crystal	space group	observed	method	remark	result
rutile VO2	P4_2/mnm	-	optB86b-vdW+SOC	-	density of states within about 0.4 eV of the Fermi level 0.567 states/eV per atom; largest spin moment on one atom 1.025 μB; largest orbital moment on one atom, in size 0.023 μB
GePoTe	P2_1/m	-	LDA	-	density of states within about 0.4 eV of the Fermi level 0.481 states/eV per atom
AlPd3	Pm-3m	-	r²SCAN	-	density of states within about 0.4 eV of the Fermi level 0.682 states/eV per atom
TiRb2Cl5	P4/mmm	-	rMS-RPBEl	doubtful: it includes the strain energy of another functional's geometry	formation energy -1.8 eV per atom
Zn2VS4	I-4	-	SevenNet-l3i5 (machine-learned potential)	-	bulk modulus 38 GPa
In2Pd2ScLa	P-3m1	-	PET-OMAD-S (machine-learned potential)	-	elastic constant C44 12.41 GPa; highest zone-centre vibration of the computed cell 190.7 cm⁻¹; Poisson's ratio (Hill average) 0.415; longitudinal speed of sound in a polycrystal 3.459 km/s; transverse speed of sound in a polycrystal 1.318 km/s; elastic Debye temperature 159.8 K
SnPb3Te4	C2/m	-	GGA-PBEsol	-	volume 33 Å³ per atom
BiPt2BaSb	P2_1/m	-	mBEEF	-	density of states within about 0.4 eV of the Fermi level 0.511 states/eV per atom
Sr2Pd2Ga	Fdd2	-	r²SCAN	-	lattice constant a 10.30 Å; lattice constant b 15.85 Å; lattice constant c 5.949 Å; density 6.263 g/cm³; mean distance to the nearest neighbour 2.796 Å; mean distance from Sr to its 15 nearest neighbours 3.505 Å
Hf6Ge2N	P-31m	-	r²SCAN	-	volume 20 Å³ per atom
1T-NbS2	-	NbS2 (phase not stated): formation enthalpy = -1.23 eV/atom (298.15 K)	r2SCAN+D3(BJ)	-	formation energy -1.3 eV per atom
MnNb5	Cmmm	-	GGA-PBEsol	-	theoretical band gap 0.0 eV